First-principles data

crystal; space group; system; theory; remark; result
hexagonal YTeF; P6̄m2; -; GGA-PBEsol; doubtful: two programs disagree under PBEsol; "directionally averaged lattice thermal conductivity κL at room temperature 5.179 W/m·K; lattice contribution to the thermal conductivity normal to the c axis at room temperature 4.639 W/m·K; lattice thermal conductivity (κxx + κyy + κzz)/3 at room temperature with one isotope per element 5.280 W/m·K"
Li2CrOF5; Cm; on the lattice of Li2MoOF5; GGA-PBEsol; without LO-TO splitting; highest phonon wavenumber at q = 0 (without LO–TO splitting) 1008 1/cm
tetragonal TaNi₂Si₂; I4/mmm; using the HfNi₂Si₂ cell parameters; DFT-LDA; -; electronic DOS in a window of about ±0.2 eV centered on the Fermi energy 0.443 states/eV per atom
orthorhombic Zn₂HgSnS₄; Pmm2; -; r²SCAN; -; "electronic DOS in a window of about ±0.4 eV centered on the Fermi energy 0.155 states/eV per atom; Γ-point frequency of the computational cell's topmost phonon branch 265.6 1/cm"